Compound & Case & Functional & Remark & Result \\
\hline
cyclo[CH(SiI)CHCHCHCH]* -> cyclo[CH(Si)CHCHCHCH]* + I* on Si-terminated Mo$_{3}$Si(110) & - & rev-vdW-DF2 & not checked against measurements & reaction energy (each species adsorbed separately) 0.10 eV \\
bixbyite diindium trioxide & In-site vacancy (VIn), 6-fold O-coordinated In site, mean distance 2.18 Å, total magnetic moment 1 μB for q = -2 and 0 μB for q = -3, metastable configuration for q = -2 & HSE06 hybrid DFT & one charge is never the lowest (negative U); the carrier changes its orbital on the way; such barriers missed their lab check, and real ones can be far lower & classical capture barrier from the configuration-coordinate curves (electron capture at charge -2) 0.02 eV; Marcus capture barrier (electron capture at charge -2) 0.01 eV \\
α-cristobalite SiO$_{2}$(101) surface with 4.9 single silanol groups per nm² & Ta atom (in Cl3HTa; bonded to H and 3 Cl, and to 2 O of the surface) of the adsorbed product of the step O-TaCl4* + SiH4 → O-TaHCl3* + SiH3Cl (earlier: TaCl5 binds at O-H and loses Cl as HCl), coverage = 0.61/nm2 & HSE06 ΔSCF on r²SCAN+rVV10 geometries & its lab check passed, but had no case like this; its calibration, in a metal, may not carry over; the product may have lower forms; less sure for a transition metal in a compound & core-level Ta 4f7/2 binding energy (from the vacuum level of the adsorbate-free surface, calibrated to one measured line) 32.63 eV \\
H$_{3}$PO$_{4}$ + GeH$_{2}$(GeH$_{3}$)$_{2}$ → P(O)(OH)$_{2}$(OGeH$_{2}$GeH$_{3}$) + GeH$_{4}$ (in water) & in pure water, 1 M undissociated molecules, continuum solvation only & ωB97M-V/SMD//B3LYP-D4 & checked against only a few measurements & Gibbs energy of reaction at 25 °C -7.4 kJ/mol; electronic energy of reaction -6.9 kJ/mol \\